Calculated properties

orthorhombic GeSi3Ta2 (010) (Amm2), 4.6 Å thick film; PBEsol; surface energy: 2.07 J/m2